We ran r2SCAN on nickel germanide (Ni$_5$Ge$_3$) in #15 and found that its G is 64 GPa and its elastic modulus (E) is 173 GPa.